Compound  Space group  Case  Theory  Remark  Result
Q³ α-cristobalite SiO2(101) surface (4.9 SiOH nm⁻²)  -  band of the O-H stretch of weakly hydrogen-bonded OH bonded to Si (the higher in wavenumber of 2 such; one mode per cell) at the reacting site after the step O-H* + BCl3 → O-BCl2* + HCl, slab model with a cell area of 1.6 nm²  r2SCAN+rVV10  such values missed their lab check in r2SCAN+rVV10; the product may have lower forms  harmonic vibrational frequency 3754 1/cm; harmonic frequency with H replaced by D 2735 1/cm
4H-SiC  P6_3mc, #186  complex formed by the C self-interstitial and a vanadium substitutional on Si, 4H polytype, charge 0, spin 1/2, on the quasi-cubic site of Si, about Cs symmetry, nucleus: Si with 4 C at 1.86 to 1.90 Å, 3.11 Å from the atom with the most spin, mean of 2 alike  PBEsol on HSE06 geometries  -  Voronoi atomic spin population ρ 0.008 electrons
fluorinated m-HfO2(001) with 7.6 bridging F/nm²  -  F atom (in F5Mo; bonded to Mo; F-Mo 1.85 Å) of reacted MoF6 (split into F5Mo (on Hf and O) and F (on Hf)), adsorption density 0.95 nm⁻²  HSE06 ΔSCF on r2SCAN+rVV10 geometries  its lab check passed, but had no case like this; one of several forms of this termination; the surface is metastable, as it has a lower form; other products may be lower; less sure, as electrons probably drifted into a level that the hole pulls down  F 1s binding energy (referenced to the vacuum level of the adsorbate-free surface, calibrated to one measured line) 691.05 eV
bare (0001)-oriented Ru  -  band of the skeletal bend at N bonded to two C and Ru (mixed with the skeletal bend at Ru bonded to N and 9 Ru; one mode per cell) at the reacting site after the step SiH3(NiPr2) → SiH3* + NiPr2*, slab model with a cell area of 1.0 nm²  PBEsol  such values missed their lab check in r2SCAN+rVV10; the product may have lower forms  harmonic vibrational frequency 530 1/cm
Rh(hfac)(CO)2 adsorbed on Rh(211) precovered with 5.6 O per nm²  -  1.78 nm² cell, hfac: hexafluoroacetylacetonate  rev-vdW-DF2  -  shortest Rh-Rh bond length at the adsorbate/surface interface 2.63 Å; shortest C-Rh distance (adsorbate C, surface Rh) 1.97 Å; longest Rh-C bond length in the adsorbate 2.06 Å; longest C-O bond length in the adsorbate 1.27 Å; longest Rh-O bond length in the adsorbate 2.14 Å; max. C-C bond length (adsorbate) 1.55 Å